PBEsol on HSE06 geometries run on diamond cubic Si, C_i–In_Si pair, charge 0, spin 1/2, about Cs symmetry, nucleus: In with 5 Si at 2.54 to 3.02 Å, part of the defect, 3.92 Å from the atom with the most spin (remark: sensitive to the k-mesh) finished: net spin on the atom (in its Voronoi cell) = 0.007 electrons
DD-PBE0 on HSE06 geometries run on α-quartz SiO2 [P3221], C on O's site next to interstitial Cu, charge +1, spin 1, about C1 symmetry, nucleus: Si with 3 O at 1.61 to 1.62 Å and 1 C at 1.79 Å, 1.79 Å from the atom with the most spin (remark: the ground state is unsure) finished: net spin on the atom (in its Voronoi cell) = 0.028 electrons
PBEsol on HSE06 geometries run on InGaZnO4 [P2/m], F on O's site next to Li on Zn's site, Ga and Zn ordered in rows, charge +1, spin 1/2, on the O site with 3 In and 1 Zn at a mean 2.12 Å, about Cs symmetry, nucleus: F with 1 Li at 2.08 Å and 3 In at 2.28 to 2.32 Å, part of the defect, 2.83 Å from the atom with the most spin finished: net spin on the atom (in its Voronoi cell) = 0.003 electrons
HSE06 run on m-HfO2, Co_i defect, charge +3, spin 1, about Ci symmetry, nucleus: Hf with 7 O at 2.02 to 2.22 Å and 1 Co at 2.59 Å, 2.59 Å from the atom with the most spin, mean of 2 alike finished: net spin on the atom (in its Voronoi cell) = -0.001 electrons, net d spin on the atom (in its PAW sphere) = -0.001 electrons
HSE06 run on 4H-SiC, H_i–O_C pair, 4H polytype, charge 0, spin 1/2, on the quasi-cubic site of C, about C1 symmetry, nucleus: Si with 4 C at 1.88 to 1.89 Å, 2.96 Å from the atom with the most spin (remark: this charge is never the stable one) finished: net spin on the atom (in its Voronoi cell) = 0.032 electrons, net s spin on the atom (in its PAW sphere) = 0.002 electrons, net p spin on the atom (in its PAW sphere) = 0.004 electrons, net d spin on the atom (in its PAW sphere) = 0.007 electrons
HSE06 run on β-Si3N4, Au_Si defect, charge +1, spin 1, about C1 symmetry, nucleus: Au with 4 N at 1.94 to 2.14 Å, part of the defect, 1.94 Å from the atom with the most spin finished: net spin on the atom (in its Voronoi cell) = 0.330 electrons, net s spin on the atom (in its PAW sphere) = -0.017 electrons, net p spin on the atom (in its PAW sphere) = 0.046 electrons, net d spin on the atom (in its PAW sphere) = 0.288 electrons
r²SCAN on HSE06 geometries run on zinc-blende SiGe, Va_Si–P_Si pair, an ordered alloy, charge 0, spin 1/2, about C1 symmetry, nucleus: Si with 4 Ge at 2.40 to 2.41 Å, 2.41 Å from the atom with the most spin (remark: the ground state is unsure) finished: net spin on the atom (in its Voronoi cell) = 0.045 electrons
PBEsol on HSE06 geometries run on m-ZrO2, Va_O–Cl_O pair, charge -2, spin 1/2, on the O site with 4 Zr at a mean 2.21 Å and the O site with 3 Zr at a mean 2.09 Å, about C1 symmetry, nucleus: Zr with 7 O at 2.05 to 2.40 Å, 5.65 Å from the atom with the most spin finished: net spin on the atom (in its Voronoi cell) = -0.005 electrons